boron substituting for silicon with added hydrogen close to the interface between SiO₂ and Si(001) (at a depth of 0.6 Å in the Si from interface 1) was studied in r²SCAN (remark: one site in one model; this method missed its lab check), where its Si-H bond length (charge state 0) equals 1.487 Å, its harmonic Si-H stretch wavenumber (charge state 0) equals 2182 cm-1, its anharmonic Si-H stretch wavenumber (charge state 0) equals 2107 cm-1, its harmonic Si-D stretch wavenumber (charge state 0) equals 1570 cm-1 and its anharmonic Si-D stretch wavenumber (charge state 0) equals 1531 cm-1.
A substitutional tungsten dopant in cubic diamond (carbon) (charge -1, spin 1/2, about D2d symmetry, nucleus: C with 4 C at 1.52 to 1.55 Å, 3.93 Å from the atom with the most spin, mean of 4 alike) was studied in HSE, where its isotropic ¹³C hyperfine coupling a equals 4.33 MHz, its axial ¹³C hyperfine coupling b (A∥ = a + 2b) equals 0.74 MHz, its net spin on the atom (in its Voronoi cell) equals 0.005 electrons, its net s spin on the atom (in its PAW sphere) equals 0.001 electrons and its net p spin on the atom (in its PAW sphere) equals 0.002 electrons.
Within HISS, the complex formed by a gallium vacancy and fluorine at an interstitial site in wurtzite gallium(III) nitride (M_tot = 0 μ_B at q = -2, M_tot = 1 μ_B at q = -3) (remark: a lower electronic state was found; one charge is never the lowest (negative U); one vibration describes it poorly; such values missed their lab check) is found to have a Huang Rhys factor (charge -2, from the geometry of charge -3) of 92, an effective phonon energy (charge -2, along the -2/-3 configuration coordinate) of 32 meV and an effective phonon energy (charge -3, along the -2/-3 configuration coordinate) of 34 meV.
The complex formed by an aluminum substitutional on silicon and a titanium substitutional on hafnium in hafnium orthosilicate (HfSiO₄) (I4₁/amd, No. 141) (charge 0, spin 1/2, about Cs symmetry, nucleus: Si with 4 O at 1.61 to 1.64 Å, 3.88 Å from the atom with the most spin) was studied in DD-PBE0 on HSE06 geometries (remark: the isotropic part lacks core polarization), where its isotropic ²⁹Si hyperfine coupling a equals 1.25 MHz and its axial ²⁹Si hyperfine coupling b (A∥ = a + 2b) equals -0.22 MHz.
The reaction O-H* + Cu(hfac)(vtms) → O-Cu(vtms)* + Hhfac (first ligand exchange; vtms = vinyltrimethylsilane) on hydroxylated α-phase Al₂O₃(0001) at 15.3 bridging OH per nm² (A_cell = 1.37 nm²) was studied in RPBE//r²SCAN+rVV10 (remark: r2SCAN+rVV10 missed its lab check on barriers; a higher saddle may lie on the way; no saddle was found), where its activation barrier (from the adsorbed state) equals 0.56 eV and its overall barrier (largest rise from any state to a later one, desorption included) equals 1.95 eV.
Within RPBE ΔSCF on r²SCAN+rVV10 geometries, an N atom (bonded to 2 C, and to Ti of the surface; one of 2 alike) of intact adsorbed Sn(NMe2)4 on bare C54-phase TiSi₂(001) (at a coverage of 0.64/nm²) (remark: not checked against measurements; the thin slab distorts; the surface is metastable, as it has a lower form; partly dissociated, with a bond stretched by over 18%; at best metastable, as a reacted form is lower) is found to have a core-level N 1s binding-energy shift (relative to N bonded to 2 C and Sn in gaseous Sn(NMe2)4, after adding the adsorbate-free surface's work function) of -1.68 eV.
Within r²SCAN, In on Zn's site next to interstitial H in zinc-blende ZnSe (F-43m) (charge 0, C3v symmetry, atom: the defect's H, with 1 In as neighbours) is found to have a single-atom (Einstein) wavenumber (stiffest axis, with all other atoms held) of 1512 cm-1, a single-atom (Einstein) wavenumber (middle axis, with all other atoms held) of 683 cm-1 and a single-atom (Einstein) wavenumber (softest axis, with all other atoms held) of 683 cm-1.
Si–F bond cleavage in Si(OH)₃-F by OH⁻ in aqueous solution (1 M etchant, 4 more waters treated explicitly, associative channel) was studied in r²SCAN-D4/SMD//B3LYP-D4 (remark: this method missed its lab check), where its Gibbs energy of the reactant complex relative to the separated reactants (25 °C) equals -28.0 kJ/mol, its Gibbs energy of the first transition state relative to the separated reactants (Si-O forms and 2 H transfers, 25 °C) equals 16.9 kJ/mol, its Gibbs energy of the intermediate relative to the separated reactants (adduct, 25 °C) equals -18.8 kJ/mol, its Gibbs energy of the second transition state relative to the separated reactants (Si-F breaks, 25 °C) equals -4.5 kJ/mol and its Gibbs energy of the product complex relative to the separated reactants (25 °C) equals -42.7 kJ/mol.